Calculated properties

crystal; space group; method; remark; E_mix (ref. Pt5Ag4 and Cu5Ag4, both I4/mmm) [meV atom⁻¹]
Cu4PtAg4; I4/mmm, No. 139; EAM (force field); doubtful: the cell and its end members may not have kept one structure; -4.219